First-principles data

We ran r2SCAN+rVV10 on the band of the twist of NH2 bonded to two Si (mixed with the Mo-N stretch of N bonded to Mo and Si; the higher in wavenumber of 2 such; one mode per cell) at the reacting site after the step N-H* + MoF6 → N-MoF5* + HF on (0001)-oriented β-Si3N4 with 6.0 NH2 and 6.0 NH surface species per nm² (A_cell = 1.5 nm²) (remark: such values missed their lab check in r2SCAN+rVV10; the product may have lower forms) and found that its harmonic wavenumber is 1150 cm-1.
We ran RPBE at r2SCAN's lattice on N_i in 4H-SiC (4H polytype, charge -1, C1 symmetry, local vibrational mode: the highest of 2, an asymmetric C-N-Si stretch) and found that its harmonic wavenumber is 1288 cm-1.